rVV10 predicts that a sheet of LiScI4 (C2/m) (2 layers) (remark: doubtful) has a conduction-band effective mass of 0.81 m0.

r2SCAN+D3(BJ) gives a sheet of Zr4S7Se (Cm) (1 layer) a conduction-band effective mass of 0.51 m0.

r2SCAN gives KCd2F5 (Immm) a conduction-band effective mass of 0.49 m0.

PBEsol predicts that ordered Sc₀.₂In₀.₄Al₀.₄N (Cm) has a conduction-band effective mass of 0.26 m0.

r2SCAN+D3(BJ) predicts that Bi₅SbSe₂Te₇ (Cm) has a conduction-band effective mass of 0.12 m0.

PBEsol gives BaAgCuS2 (Cmme) (remark: doubtful) a conduction-band effective mass of 0.49 m0.

r2SCAN gives Ga6Al2As7Sb (Cm) a conduction-band effective mass of 0.09 m0.

rev-vdW-DF2 predicts that YAgSSe (R3̄m) has a conduction-band effective mass of 0.28 m0.

HSE06 predicts that NaLi₂MoO₃F₃ (R3) has a conduction-band effective mass of 4.34 m0.

r2SCAN gives LaCuO₃ (Ama2) a conduction-band effective mass of 2.49 m0.

r2SCAN gives MgTiO3 (P-1) a conduction-band effective mass of 2.56 m0.

r2SCAN+D3(BJ) gives a sheet of GaSF (Pnnm) (4 layers) a conduction-band effective mass of 0.32 m0.

r2SCAN gives AgBSe₂ (I4̄2d) a conduction-band effective mass of 0.22 m0.

r2SCAN predicts that Ca₄GeS₅ (I4) (remark: doubtful) has a conduction-band effective mass of 0.46 m0.

mBEEF gives AgGaSTe (Cc) a conduction-band effective mass of 0.13 m0.

r2SCAN gives CaMg3Ge8O20 (Pm) a conduction-band effective mass of 0.33 m0.